Crystal, Symmetry, System, Theory, Electron work function [eV], experiment
manganese cobalt boride MnCoB, #69, (103)-oriented surface, r²SCAN, 4.66, -
LiPd2Al, I4/mmm, (213) surface, r²SCAN, 3.94, -
scandium hafnium hydride Sc3HfH8, #65, (010)-oriented surface, r²SCAN, 2.40, -
molybdenum manganese silicide Mo5Mn6Si8, #62, (100)-oriented surface, r²SCAN, 4.81, -
HfTa2C2, R-3m, (01-18) surface, r²SCAN, 3.56, -
β-Bi2Pd, -, (001)-oriented surface, r²SCAN, 3.76, -
Hg2AuIrRh2Y2, #47, (103)-oriented surface, r2SCAN+rVV10, 4.05, -
lanthanum cobalt silicide LaCoSi2, #166, "(10-14)-oriented surface, spin polarisation off", r²SCAN, 3.86, -
bismuth gold selenide BiAuSe2, #12, (31-1)-oriented surface, r2SCAN+rVV10, 4.63, -
strontium tantalum hydride Sr2Ta4H13, #216, (110)-oriented surface, r²SCAN, 3.06, -
intermetallic NbTc2, #139, (102)-oriented surface, r²SCAN, 4.48, -
Co2B, I4/mcm, (332) surface, r²SCAN, 4.90, -
cobalt silicide CoSi, #14, "(001)-oriented surface, spin polarisation off", r²SCAN, 4.62, CoSi (P213): work function 4.87 eV (polycrystal)
intermetallic Mn2RhPd2, #65, (151)-oriented surface, r²SCAN, 4.68, -
titanium vanadium arsenide TiVAs2, #164, (10-10)-oriented surface, r²SCAN, 4.88, -
vanadium phosphide VP, #109, (110)-oriented surface, r²SCAN, 4.20, -
Li2HgCdBi2, P21/m, (100) surface, r2SCAN+D4, 3.84, -
tantalum carbide Ta4C3, #166, (01-18)-oriented surface, r²SCAN, 3.63, -
manganese rhodium boride MnRhB, #62, (112)-oriented surface, r²SCAN, 4.57, -
cobalt chromium germanide Co2CrGe, #225, (110)-oriented surface, r2SCAN+rVV10, 4.66, -
TiCo2Be, R-3m, (10-11) surface, r²SCAN, 3.90, -
tetragonal Heusler GaMnPt2, -, (112)-oriented surface, r²SCAN, 4.79, -
intermetallic ScPtGa, #62, (101)-oriented surface, r²SCAN, 3.81, -
intermetallic Mn3Pb, #63, (010)-oriented surface, r²SCAN, 4.16, -
perovskite NbCaO3, -, (100)-oriented surface, GGA-PBEsol, 3.08, -
Sc8Ni5Ga3, Pm-3m, "(211) surface, no spin", GGA-PBEsol, 3.49, -
platinum silicide Pt3Si, #140, (101)-oriented surface, r²SCAN, 5.42, -
chromium tantalum nitride CrTa11N12, #189, (10-14)-oriented surface, r²SCAN, 3.93, -
intermetallic NaCdBi, #62, (012)-oriented surface, r2SCAN+rVV10, 3.78, -
intermetallic HfNbMn4, #186, (10-10)-oriented surface, r²SCAN, 3.99, -
VN, P63/mmc, (10-11) surface, r²SCAN, 4.67, VN (Fm-3m): work function 3.56 eV
tantalum niobium iron arsenide TaNb4Fe4As4, #87, (001)-oriented surface, r²SCAN, 4.15, -